Calculated properties

When LiHfRhSn [F-43m] is calculated with LDA, the lowest optical phonon frequency at Γ (imaginary shown as negative) is 158.5 cm⁻¹.